r2SCAN+rVV10//rev-vdW-DF2 run on SiHF₃(ads) on Mo(321) (remark: the same calculation in rev-vdW-DF2 missed its lab check on binding energies; some starts fell apart, so it may be short-lived) finished: harmonic Gibbs free energy of adsorption at 10 Pa and 200 °C = 0.57 eV, harmonic Gibbs free energy of adsorption at 10 Pa and 300 °C = 0.79 eV, harmonic Gibbs free energy of adsorption at 10 Pa and 400 °C = 1.01 eV